Computed values

Calculations on MgCuAgI<sub>4</sub> [I-4] with HSE yield a G<sub>H</sub> of 6.79 GPa, an E<sub>VRH</sub> of 17.60 GPa, an alloy formation enthalpy from the I-42m parent compounds MgCu<sub>2</sub>I<sub>4</sub> and MgAg<sub>2</sub>I<sub>4</sub> of 0.036 meV/atom, a ν<sub>VRH</sub> of 0.296, an aggregate compressional wave velocity V<sub>P</sub> of 2.260 km/s and a transverse sound velocity v<sub>t</sub> of the polycrystalline aggregate of 1.216 km/s.
Calculations on Nb<sub>2</sub>MnPd(110) surface [P4/mmm] (8.1-Å-thick slab) with GGA-PBEsol yield a surface energy γ of 2.33 J m-2.
Calculations on a neutral Pd vacancy (site 4 of 4) in Nb2Pd9Bi [P4/mmm] (24-atom cell) with GGA-PBEsol yield an average DOS within approximately ±0.4 eV of the Fermi level of 0.731 states/eV per atom.
With PET-OMat-S (machine-learned potential), we obtain for a Zr<sub>Ti</sub> center (8-fold site) in Ti<sub>4</sub>WRu<sub>3</sub> [P4/mmm] (sublattice concentration 1/16) an energy of substitution of 0.45 eV.